Computed values

At the HSE06 level, Cs3ReCl2F6 [C2/m] shows a computed energy band gap of 2.00 eV. According to r2SCAN, Ba2Mg3F10 [C2/m] has a m*_DOS (electrons) of 0.52 mₑ, a conduction-band effective DOS at 300 K of 9.4e+18 cm^-3, a CB1–CB2 separation of 0.55 eV, a m_h* of 20 mₑ, a hole density-of-states effective mass of 11 mₑ and a valence band effective density of states N_v at 300 K of 9.4e+20 cm^-3.